{"compound": "Cd3Zn2TeSe4", "space_group": "Imm2", "system": "(152) surface", "method": "r²SCAN+rVV10", "γ_surf [J/m²]": 0.44}
{"compound": "Ti₃Ga₄", "space_group": "I4/mmm, #139", "method": "r²SCAN", "calculated band gap [eV]": 0.00}
{"compound": "stannite-type Cu₂HgGeTe₄", "method": "HSEsol", "volume per atom [A^3/atom]": 27.8}
{"compound": "Bi₈Se₃", "space_group": "R3̄m, #166", "method": "rev-vdW-DF2", "enthalpy of formation [eV per atom]": -0.17}
{"compound": "V₈C₇", "space_group": "P4₃32, #212", "system": "silicon interstitial defect", "method": "r²SCAN", "binding energy of an extra silicon atom to the host lattice [eV]": -4.33, "ΔV on adding one Si atom [Å^3]": 11.0, "change in the cell's net magnetic moment due to a single silicon interstitial [μ_B]": 0.00}
{"compound": "SrPdSn₃", "space_group": "I4mm, #107", "method": "r²SCAN", "modulus of elasticity in shear [GPa]": 20, "E-modulus [GPa]": 54}
{"compound": "LaAgAl₂(101)", "space_group": "Cmcm, #63", "method": "r²SCAN", "WF [eV]": 3.71}
{"compound": "NbV₃O₈", "space_group": "Cmmm, #65", "method": "HSE", "calculated minimum vertical gap between the valence and conduction bands [eV]": 1.59, "density ρ [g/cm³]": 5.02, "E_compound − E_competing phases [meV/atom]": 36}